* amorphous In-Zn oxide (In:Zn = 5:1), 12 Zn atoms, defect-free, quenched sample 5: r2SCAN (remark: not checked against measurements; a learned potential made the glass) σ of the initial-state Zn 1s CLS over atoms 0.25 eV, lowest Zn 1s binding energy relative to the mean over Zn atoms (initial state) -0.31 eV, maximum initial-state Zn 1s binding-energy shift relative to the mean over these atoms 0.44 eV